compound  space group  theory  result
Rb2UO2Se2  No. 12  r2SCAN+rVV10  n-type DOS effective mass 25 m_e; effective conduction band density of states (300 K) 3.1e+21 per cm³; energy of the next conduction band above the lowest one 0.00 eV; valence-band hole effective mass 4.1 m_e; hole density-of-states effective mass 7.6 m_e; effective density of states for holes at T = 300 K 5.2e+20 per cm³
Pb4Ga4GeS12  No. 114  r²SCAN  compression modulus 29 GPa
SrMg5Ge3  Cmcm  r²SCAN  CIELAB lightness 79; a* value -2; b* coordinate in CIELAB colour space 0.00; colour coordinate C* (CIELAB) 2
Ho5PdBi2  No. 62  r2SCAN+rVV10  bismuth 6p occupation number per atom 3.7; Bi 6p-band center vs. EF (occupied states) -3.18 eV